First-principles data

Compound  Space group  System  Method  Mean atomic volume [Å³/atom]
monoclinic InSbTe₂  C2/m  at 1 GPa  r2SCAN  36.4
tetragonal SnHf₂  I4/mmm  +3% biaxial strain in the (001) plane  PBEsol  21.9